formula; space group; theory; result
Au3La2RhSn4; P-4m2, tetragonal; r²SCAN; "Vzz at the La nucleus 3.52 ×10²¹ V/m²; ηQ(La) 0.72; absolute value of eQV_zz/h at the lanthanum nucleus 17.6 MHz; highest La NQR frequency 3.56 MHz; Vzz at the Rh nucleus -2.38 ×10²¹ V/m²; ηQ(Rh) 0.00"
Ba2GaPSi; P2_1/m, monoclinic; r2SCAN+rVV10; "Vzz at the Ga nucleus 13.1 ×10²¹ V/m²; ηQ(Ga) 0.20; absolute value of eQV_zz/h at the gallium nucleus 54.2 MHz; highest Ga NQR frequency 27.3 MHz; Vzz at the Si nucleus 1.24 ×10²¹ V/m²; ηQ(Si) 0.92"
CuGe2Sc2; P4/mbm, tetragonal; r²SCAN; "Vzz at the Sc nucleus -2.01 ×10²¹ V/m²; ηQ(Sc) 0.66; absolute value of eQV_zz/h at the scandium nucleus 10.7 MHz; highest Sc NQR frequency 2.19 MHz; Vzz at the Cu nucleus -1.44 ×10²¹ V/m²; ηQ(Cu) 0.00"
C6H20CuNiO16; P-1, triclinic; r2SCAN+U+rVV10; "Vzz at the Cu nucleus -16.6 ×10²¹ V/m²; ηQ(Cu) 0.12; absolute value of eQV_zz/h at the copper nucleus 88.1 MHz; highest Cu NQR frequency 44.2 MHz; Vzz at the Ni nucleus -2.26 ×10²¹ V/m²; ηQ(Ni) 0.47"
Co2Fe5; I4/mmm, tetragonal; r²SCAN; "Vzz at the Co nucleus -0.27 ×10²¹ V/m²; ηQ(Co) 0.00; absolute value of eQV_zz/h at the cobalt nucleus 2.74 MHz; highest Co NQR frequency 0.586 MHz"
AgMn(IO3)4; P-1; r2SCAN+rVV10; "Vzz at the Ag nucleus 5.59 ×10²¹ V/m²; ηQ(Ag) 0.86; Vzz at the Mn nucleus -3.94 ×10²¹ V/m²; ηQ(Mn) 0.07; absolute value of eQV_zz/h at the manganese nucleus 31.4 MHz; highest Mn NQR frequency 9.41 MHz"
RbPt3; Pmmn; r²SCAN; "Vzz at the Rb nucleus -8.87 ×10²¹ V/m²; ηQ(Rb) 0.06; absolute value of eQV_zz/h at the rubidium nucleus 28.6 MHz; highest Rb NQR frequency 14.3 MHz"
Bi2Ti4W; I4/mcm, tetragonal; r²SCAN; "Vzz at the Bi nucleus 25.6 ×10²¹ V/m²; ηQ(Bi) 0.69; absolute value of eQV_zz/h at the bismuth nucleus 261 MHz; highest Bi NQR frequency 41.8 MHz"